Calculated properties

Crystal & System & Method & Remark & ΔE$_B$(O 1s, initial state) with respect to the pristine-film O average [eV] & Initial-state ΔBE(O 1s) vs. the same atom without the defect [eV] \\
\hline
a-InGaZnO$_4$ (low density, 4.75 g/cc) & O atom (bonded to 2 In and 1 Ga; 3.40 Å from the defect) at interstitial H (charge -1; as H on metal; nearest metals Ga at 1.5 Å, Ga at 3.6 Å, Ga at 3.6 Å and Zn at 3.9 Å) & r2SCAN & not checked against measurements; a learned potential made the glass; usually not the lowest form at this charge; without the cell's charged background, about 0.2 eV higher per unit of positive charge; with the core hole its sign may differ & 0.18 & -0.08 \\